First-principles data

Calculations on WMoS4 (space group P-6m2, no. 187) (biaxially strained by +2% in the (0001) plane, cell otherwise fixed) with rev-vdW-DF2 yield a strain energy of 12.82 meV/atom and an avg. in-plane stress (+ = tension) of 5.413 GPa.